Computed values

| Crystal | Space group | Case | Theory | Interatomic distance of the most elongated Ga-As neighbor pair at 12.5% strain in tension [angstrom] | Interatomic distance of the most elongated Ga-As neighbor pair at 15% strain in tension [angstrom] | Interatomic distance of the most elongated Ga-As neighbor pair at 16.2% strain in tension [angstrom] | Interatomic distance of the most elongated Ga-As neighbor pair at 17.5% strain in tension [angstrom] |
|---|---|---|---|---|---|---|---|
| GaAs | F-43m | ordered alloy with Sb on 1 of 4 As sites, neutral Ga4As3Sb cell of symmetry P-43m, in tension along [111], other stresses relaxed | r2SCAN meta-GGA | 2.769 | 2.876 | 2.938 | 3.005 |